Calculated properties

rhodium aluminide (Pm-3m), freestanding 1.05 nm (110) film, thickness: 5 atomic layers, adsorbate: O (ordered, top side only), coverage: 8 atoms/nm² by DFT-r2SCAN → perpendicular offset Δz of O above the highest-lying atom of the film 0.87 Å, shortest O(ads)–Al interatomic distance 1.77 Å, shortest O(ads)–Rh interatomic distance 2.21 Å